Computed values

r2SCAN meta-GGA gives Sr7Pb3N2 [Pmna] a bulk modulus of 39 GPa.
r2SCAN meta-GGA predicts that LuBi3O6 [R-3] has a bulk modulus of 60 GPa.
r2SCAN meta-GGA predicts that NaZn2GaSe4 [I-42m] has a bulk modulus of 51 GPa.
r2SCAN meta-GGA predicts that Hf4ZrC5 [I4/m] has a bulk modulus of 243 GPa.